DFT results

formula & symmetry & case & functional & remark & result \\
\hline
U2BiSb & R-3m & - & r2SCAN+rVV10 & the magnetic order is undecided & net spin moment 0.00 μB per atom \\
LaReRh2Si2 & Cmmm & - & DFT-r2SCAN & - & ρ_calc 9.63 g cm⁻³; decomposition energy (negative if stable) 178 meV per atom; cohesive energy of the solid 6.05 eV/atom; density of states at the Fermi level 0.53 per eV per atom \\
K3BeF5 & I4/mcm & - & DFT-r2SCAN & - & net spin moment 0.00 μB per atom \\
ScFeRu2 & Fm-3m & - & DFT-r2SCAN & - & formation energy per atom -0.20 eV/atom \\
beta-BaZrF6 & - & - & DFT-PBE & - & ρ_calc 4.57 g cm⁻³; decomposition energy (negative if stable) 13 meV per atom; cohesive energy of the solid 5.72 eV/atom \\
La2BiO3Br3 & P2_1/m & - & DFT-r2SCAN & - & ρ_calc 6.37 g cm⁻³; cohesive energy of the solid 5.13 eV/atom \\
Ra2PbSn2S5 & P-1 & start: r²SCAN & G0W0 from r2SCAN & - & minimum direct band gap E_g (G0W0 on r2SCAN) 2.36 eV; energy difference between the lowest direct and fundamental quasiparticle gaps (G₀W₀, r²SCAN starting point) 0.06 eV \\
Rb7Br9 & Pccm & - & r2SCAN+rVV10 & - & ρ_calc 3.41 g cm⁻³; decomposition energy (negative if stable) 20 meV per atom; cohesive energy of the solid 2.93 eV/atom \\
LaMgNi4B4 & C2 & - & DFT-r2SCAN & - & net spin moment 0.00 μB per atom \\
NaBaAlTe3 & Cmcm & no spin & DFT-r2SCAN & - & volume 34.3 A^3/atom \\
VTcF6 & R-3 & - & r2SCANh & - & calculated minimum vertical gap between the valence and conduction bands 1.31 eV; ρ_calc 4.05 g cm⁻³ \\
Re2Os5B4 & R-3m & - & DFT-r2SCAN & - & volume 11.4 A^3/atom \\
WO3 & P4/nmm & - & DFT-r2SCAN & - & elastic shear modulus 98 GPa; tensile modulus 245 GPa \\
Sr2MgTeO6 & P2_1/c & - & DFT-PBE & - & volume 12.9 A^3/atom \\
Mg2BiI & I-42d & - & DFT-PBE & - & ρ_calc 4.12 g cm⁻³; decomposition energy (negative if stable) 130 meV per atom; cohesive energy of the solid 2.12 eV/atom \\
NaNbO2 & P6_3/mmc & - & DFT-r2SCAN & - & ρ_calc 5.58 g cm⁻³; decomposition energy (negative if stable) 33 meV per atom; cohesive energy of the solid 5.73 eV/atom \\
Rb2FeO3 & Cmcm & - & r2SCAN+U & - & volume 19.9 A^3/atom \\
Ra3(O2)F4 & P21/c & - & DFT-HSE06 & - & calculated minimum vertical gap between the valence and conduction bands 4.98 eV \\
NaLiP2O6 & P1 & - & DFT-HSE06 & - & net spin moment 0.00 μB per atom \\
NaBa2NpO6 & Fm-3m & - & DFT-r2SCAN & - & r2SCAN high-frequency relative permittivity 3.82 \\
HgUO4 & Cmmm & - & DFT-r2SCAN & - & elastic shear modulus 26 GPa; tensile modulus 71 GPa \\
In2CrF4 & C2/m & - & r2SCAN+U & - & volume 19.7 A^3/atom \\
NaAu & Fd-3m & - & DFT-r2SCAN & - & compression modulus 50 GPa \\
SrHgO2 & R-3m & - & DFT-r2SCAN & - & decomposition energy (negative if stable) -161 meV per atom \\